## cubic iridium (Fm-3m), unsupported nanowire of diameter 1.69 nm with its axis along [110], made, periodic cell containing 43 atoms
RPBE on rescaled r²SCAN geometries results
g(E_F), electronic density of states per atom at the Fermi level: 1.33 states/(eV atom)

## lone Ti ad-atom directly on AlN(10-10), with no layer in between
transition-state theory on r²SCAN+rVV10 results
remark: this method missed its lab check on barriers; the adatom is metastable, as it's lower once it enters or rearranges the surface; assumes that the spin changes freely along the path
surface-diffusion hop rate per path, lowest-barrier direction, 25 °C: 0.58 s⁻¹
surface-diffusion hop rate per path, lowest-barrier direction, 100 °C: 260 s⁻¹
surface-diffusion hop rate per path, lowest-barrier direction, 250 °C: 270000 s⁻¹
surface-diffusion hop rate per path, lowest-barrier direction, 400 °C: 1.3e+07 s⁻¹

## one Ga-for-Al substitution 1.1 Å deep in Al3Ti(110) with Al termination
r²SCAN+rVV10 on rescaled rev-vdW-DF2 geometries results
remark: the same calculation in rev-vdW-DF2 missed its lab check on pure metals
E_subst for Ga replacing Al, with μ(Ga) = E(GaH3, gas) − (3/2)E(H2, gas) and μ(Al) = E(solid Al) per atom: -1.61 eV
segregation energy E_seg with respect to the same type of site at a depth of 4.0 Å (negative if this site is favoured): 0.02 eV

## otherwise H-passivated 4H-SiC(000-1), reaction SiHCl(g) → SiHCl* (addition to dangling bonds; the Si atom bridges the two sites) at two neighbouring top atoms (bare C and bare C), in-plane supercell area 0.98 nm²
r²SCAN+rVV10 results
remark: the saddle may be that of another motion
Bader partial charge of the reacting silicon atom at the transition state: 2.13 e

## one Ag atom on free-standing pristine monolayer 1H-WSe2, at 2% biaxial tension
RPBE on r²SCAN+rVV10 geometries results
remark: not checked against measurements
energy barrier for passing through the monolayer from the landing site: 3.98 eV

## a-InGaZnO4 (low density, 5.24 g/cc), O atom (of a hydroxyl; neighbours Ga at 1.89 Å (which has 4 O), Zn at 1.97 Å (4 O); H at 0.966 Å; 0.97 Å from the defect) at an O vacancy holding two H (charge +2; as one H on metal and a hydroxyl; the missing O was bonded to 2 Ga and 1 Zn; nearest metals Ga at 1.7 Å, Ga at 1.9 Å, In at 4.0 Å, Ga at 4.0 Å and Zn at 4.2 Å)
r2SCAN results
remark: not checked against measurements; a learned potential made the glass; without the cell's charged background, about 0.2 eV higher per unit of positive charge; with the core hole its sign may differ
initial-state contribution to the O 1s binding energy shift from the average over O atoms in the defect-free film: 1.24 eV
initial-state O 1s core-level binding energy shift relative to the same atom in the defect-free structure: 1.39 eV

## bare W(110), MoO2Cl2 adsorbed on a full inhibitor layer of butanethiol (bound by BuSH → C4H9* + S* + ½ H2; 2.7 per nm²), 1.48 nm² cell, gas at 10 Pa
transition-state theory on r²SCAN+rVV10 results
remark: not checked against measurements; the adsorbed precursor is ionized, so this holds only at about one per cell; with estimated vibrations
log₁₀ of the equilibrium fractional surface coverage of the undissociated molecule at 400 °C, reactions excluded: -6.4

## zinc-blende boron arsenide, iron substitutional on boron (FeB), defect charge +1, concentration 1e20 cm⁻³, carrier-phonon scattering not included
HSE06 (partly with r²SCAN force constants) + T-matrix and Boltzmann transport results
remark: the same calculation in r2SCAN missed its lab check on dopants that give free carriers; from a small supercell, whose images affect the defect strongly
κ_L reduction at room temperature: 90 %
thermal resistivity increment ΔW (300 K): 5.3 m K/kW

## non-crystalline In–Ga–Zn oxide with [In]:[Ga]:[Zn] = 2:1:1, Zn atom (bonded to 4 O; to 5 O without the defect; 2.55 Å from the defect) at an O vacancy (charge 0; the missing O was bonded to 1 In, 1 Ga and 1 Zn; nearest metals Ga at 1.5 Å, In at 1.9 Å, Zn at 2.5 Å, Ga at 3.4 Å and Zn at 3.5 Å)
r2SCAN results
remark: not checked against measurements; a learned potential made the glass; with the core hole its sign may differ
initial-state contribution to the Zn 1s binding energy shift from the average over Zn atoms in the defect-free film: 0.12 eV
initial-state Zn 1s core-level binding energy shift relative to the same atom in the defect-free structure: 0.40 eV

## polar orthorhombic (Pca21) Hf0.5Zr0.5O2 with Zn on 9.38% of the cation sites and compensating vacancies on 4.69% of the O sites, fully relaxed (zero stress), one Zr15Hf14Zn3O61 SQS realization, single ferroelectric domain, Voigt axes 1 ∥ long lattice vector and 3 ∥ P counted from fluorite
r2SCAN results
remark: not checked against measurements; linear only in small strains
elastic tensor component C44: 67 GPa
elastic tensor component C55: 66 GPa
elastic tensor component C66: 81 GPa

## gas-phase reaction Al(NHtBu)3 → Al(NH2)(NHtBu)2 + Me2C=CH2
transition-state theory on PBE0-D3(BJ) results
remark: not checked against measurements
log10 of the first-order rate coefficient at the high-pressure limit, in s⁻¹, at 200 °C: -16.1
log10 of the first-order rate coefficient at the high-pressure limit, in s⁻¹, at 300 °C: -10.9
log10 of the first-order rate coefficient at the high-pressure limit, in s⁻¹, at 400 °C: -7.2

## amorphous MoO3, OH coverage 4.1 nm⁻² (native MoOx model), reaction O-H* + Ru(tmm)(CO)3 → O-Ru(CO)3(tmm·H)* (Ru(tmm)(CO)3 = tricarbonyl(trimethylenemethane)ruthenium) at a full inhibitor layer of (dimethylamino)trimethylsilane (bound by SiMe3(NMe2) + H* → SiC3H9* + C2H7N; 2.7 per nm²), less one molecule per cell,, 10 Pa gas pressure, 1.46 nm² cell
transition-state theory on optB88-vdW//r²SCAN+rVV10 results
remark: not checked against measurements; a structure isn't fully relaxed; from a constrained structure, not a true saddle; one patch of a glass that a learned potential made; with estimated vibrations
Arrhenius activation energy of the surface reaction starting from the adsorbed state at 250 °C: 0.67 eV
log10 of the rate constant from the adsorbed state in s⁻¹ at 250 °C: 6.7
log₁₀ of the forward reaction rate per surface site (s⁻¹) at 250 °C, back reaction ignored: 3.1

## interstitial O2 in amorphous Ga-Zn-O (Ga:Zn = 1:5), charge 0, as a triplet O2 molecule, with O bonded to Zn at 2.29 Å, and O bonded to Zn at 2.44 Å
r2SCAN results
remark: a learned potential made the glass
d(O–O): 1.216 Å
harmonic wavenumber of the highest localised defect vibration (host immobilised): 1483 cm^-1
avg. Bader charge per atom of that O: -0.09 e

## reaction Co(NO)* → Co* + NO* on Co/Si-terminated CoSi(100) precovered with 15.4 Si per nm², slab cell with a surface area of 1.17 nm²
harmonic transition-state theory on RPBE//rev-vdW-DF2 results
remark: the surface itself rearranges; the layer rearranges into a higher form than its reference, and a lower one may exist; the program warned about an electronic state
log10(k_rev/s⁻¹) at 300 °C, per site at unit coverages: 1.1

## OH adsorbed on β-Si3N4(0001) with 6.0 OH and 6.0 NH per nm², coverage 0.67 per nm², intact
r²SCAN+rVV10 results
remark: a self-trapped state could be lower; the gap nearly closes, so it's sensitive to the cell and method; the surface is metastable, as it has a lower form; at best metastable, as a reacted form is lower in r2SCAN+rVV10
shortest O-H···O hydrogen bond length, from surface H to acceptor O: 1.48 Å
largest O-H bond length change, adsorbed minus free molecule: -0.011 Å

## cubic rhodium aluminide (Pm-3m), ruthenium substitutional on aluminum (RuAl)
PBEsol results
remark: it's magnetic in only some functionals
on-site magnetic moment of the Ru point defect, component along the net moment of the supercell: 0.00 μB